Compound	Case	Method	Remark	Result
hydroxylated w-ZnO(0001) with a bridging OH coverage of 5.6 nm⁻²	C atom (in C5H13InNO; bonded to 3 H and N; one of 2 alike) of the adsorbed product of the step O-InMe(dmp)* + H2O → O-In(OH)(dmp)* + CH4 (earlier: InMe2(dmp) binds at O-H and loses Me as CH4; dmp = 3-dimethylaminopropyl), coverage 0.92 per nm²	r2SCAN+rVV10	the slab has an unscreened polarization field; the product may have lower forms	shortest bond length C-H 1.09 Å; longest bond length C-H 1.10 Å; bond length C-N 1.46 Å; height above the adsorbate-free surface's top heavy atom 2.3 Å
amorphous mixed oxide of indium, gallium and zinc in the atomic proportions 1:4:1	Ga atom (bonded to 4 O; 3.75 Å from the defect) at an O vacancy holding one H (charge +1; as H on metal; the missing O was bonded to 1 In, 2 Ga and 1 Zn; nearest metals Ga at 1.8 Å, In at 2.3 Å, Ga at 2.8 Å, Zn at 2.9 Å and Zn at 3.2 Å)	r²SCAN	not checked against measurements; a learned potential made the glass; without the cell's charged background, about 0.2 eV higher per unit of positive charge; with the core hole its sign may differ	initial-state Ga 1s binding-energy shift (relative to its element's mean in the defect-free film) 0.05 eV; initial-state Ga 1s binding-energy shift (relative to the same atom without the defect) 0.23 eV
α-AlF3(01-12) at the pentacoordinated surface site	reaction Al* + F* + CF3COOH(g) → Al(CF3COO)* + HF(g) at a top Al atom (originally bonded to 5 F), 1.92 nm² cell	ωB97M-V//r2SCAN+rVV10	not checked against measurements	reaction energy of the ligand's uptake -1.07 eV
O vacancy with added H near the Al2O3/GaN(0001) interface	4.8 Å into the amorphous Al2O3 from interface 1, the Ga face, (0001), of GaN against Al2O3	HSE	one site in one model; includes a wider rearrangement of the stack; the defect moves or rebonds away from this site; a lower structure may be missing; the passivant doesn't stay bonded at the defect; not checked against measurements	passivation reaction energy (negative if exothermic) exchanging atoms with H2 molecules (Fermi level at mid-gap of GaN) 0.21 eV